the zinc plutonium chloride ZnPuCl6 (P-31m) was studied in r2SCAN+rVV10, where its onset of opposite-spin states below the top of the valence band equals 0.39 eV and its E_CBM(opposite spin) − E_CBM equals 0.98 eV.

Within r2SCAN+U, the terbium zinc manganese oxide Tb2ZnMnO6 (P21/c) is found to have an onset of opposite-spin states below the top of the valence band of 0.04 eV and an E_CBM(opposite spin) − E_CBM of 0.96 eV.

Within r2SCAN+rVV10, C8H18N2NiO6 (P21) is found to have an onset of opposite-spin states below the top of the valence band of 0.22 eV and an E_CBM(opposite spin) − E_CBM of 0.95 eV.

trisodium hexafluorochromate (Na3CrF6) (P21/c) was studied in r2SCAN+U, where its onset of opposite-spin states below the top of the valence band equals 2.37 eV and its E_CBM(opposite spin) − E_CBM equals 0.81 eV.

Within r2SCAN+U, LiGdCu2F8 (I422) is found to have an onset of opposite-spin states below the top of the valence band of 0.18 eV and an E_CBM(opposite spin) − E_CBM of 2.34 eV.

Within r²SCAN, TaP2O8 (Pnma) is found to have an onset of opposite-spin states below the top of the valence band of 0.35 eV and an E_CBM(opposite spin) − E_CBM of 3.49 eV.

the cesium lead titanium chloride CsPb2TiCl8 (P-1) was studied in r2SCAN+U+rVV10, where its onset of opposite-spin states below the top of the valence band equals 1.25 eV and its E_CBM(opposite spin) − E_CBM equals 0.54 eV.

C10H18CoN2O8 (P21/c) was studied in r2SCAN+rVV10, where its onset of opposite-spin states below the top of the valence band equals 0.25 eV and its E_CBM(opposite spin) − E_CBM equals 1.02 eV.

Within r2SCAN+U, manganese disulfate (Mn(SO4)2) (R3) is found to have an onset of opposite-spin states below the top of the valence band of 0.13 eV and an E_CBM(opposite spin) − E_CBM of 1.87 eV.

Within r2SCAN+U+rVV10, the cesium cobalt chloride Cs3CoCl7 (P21/c) is found to have an onset of opposite-spin states below the top of the valence band of 0.11 eV and an E_CBM(opposite spin) − E_CBM of 1.12 eV.

Within r2SCAN+U, SrNpP2O8 (Cmce) is found to have an onset of opposite-spin states below the top of the valence band of 0.45 eV and an E_CBM(opposite spin) − E_CBM of 0.88 eV.

C10H16Cu3N10Zn (P-1) was studied in r2SCAN+rVV10, where its onset of opposite-spin states below the top of the valence band equals 0.38 eV and its E_CBM(opposite spin) − E_CBM equals 1.27 eV.

Co2OF3 (C2/m) was studied in r2SCAN+U, where its onset of opposite-spin states below the top of the valence band equals 0.28 eV and its E_CBM(opposite spin) − E_CBM equals 0.55 eV.

Within r2SCAN+rVV10, the thallium silver uranium sulfide TlAgUS3 (Cmcm) is found to have an onset of opposite-spin states below the top of the valence band of 0.88 eV and an E_CBM(opposite spin) − E_CBM of 0.64 eV.

K4Na2FeH3F12 (P2) was studied in r2SCAN+U, where its onset of opposite-spin states below the top of the valence band equals 0.90 eV and its E_CBM(opposite spin) − E_CBM equals 2.93 eV.

Within r2SCAN+U, Cs3Tl2NpF9 (P-3m1) is found to have an onset of opposite-spin states below the top of the valence band of 0.03 eV and an E_CBM(opposite spin) − E_CBM of 0.24 eV.